Calculated properties

[HSE06+D3] diantimony trisulfide (space group P2_1/c, No. 14), sheet, 1 layer: cleavage energy = 0.22 J/m2